r2SCAN meta-GGA gives the (10-10) surface of hexagonal Zr2Te (P63/mmc) a work function of 4.10 eV.

r2SCAN meta-GGA predicts that the (110) surface of Mn3Al (Fm-3m) has a work function of 4.48 eV.

r2SCAN meta-GGA predicts that the (10-10) surface of hexagonal GaHf3C2 (P63/mmc) has a work function of 3.64 eV.

r²SCAN+rVV10 predicts that the (221) surface of B2 AlOs has a work function of 4.99 eV.